DFT results

Ga dangling bond (backed by three N) after F addition, near the HfO2/GaN(0001) interface, HfO2/GaN interface 1, gallium-polar (0001) orientation of the GaN, 0.7 Å into the GaN by HISS (remark: one site in one model; shallow levels aren't counted; a lower structure may be missing; the passivant also bonds to other atoms) → stable charge state q for E_F anywhere in the GaN band gap 0.00 e